tetragonal VTaC2 in P4/mmm, (110) surface, 4.3 Å thick
functional: PBEsol
calculated bandgap: 0.0 eV